First-principles data

- Sr2CaWO6 [I4/m], (100) surface: r²SCAN surface formation energy 1.13 J/m^2
- InLaS3 [Pnma, No. 62]: a fit to the RPA's screening (on r2SCAN's bands) inverse screening length 1.32 Å⁻¹